When a bilayer of GaSe-type Ga2SeTe (Se-Ga-Ga-Te from the bottom) on SnSe2 midway between AbC AccA and AbC BaaB stacking (sites lettered from the bottom, anions in capitals, strained to a common lattice) is calculated with DFT-LDA (remark: not checked against measurements; rough, as the gap is nearly or fully closed), the energy relative to AbC AccA stacking is 19.35 meV per unit cell, the interlayer spacing d (between the facing atomic planes) is 3.075 Å and the electrostatic potential difference (vacuum above minus vacuum below) is 552.4 mV.